Computed values

a mean-field microkinetic model on r²SCAN+rVV10//rev-vdW-DF2 (worse than guessing on published processes) predicts that Mo thermal ALD on Mo(111) with MoCl4 as the precursor and N2H4 as the co-reactant (doses: 10 Pa for 2 s then 100 Pa for 10 s, with 5 s purges) (remark: this model missed its lab check; saturation is unsure, as dense layers rebuild the surface; no growth of Mo, with solid MoN favoured; that may be false, as this functional puts deposition too far uphill) has a net Mo growth per cycle (100 °C) of 0.00 atoms/nm² and a net Mo growth per cycle (200 °C) of 0.026 atoms/nm².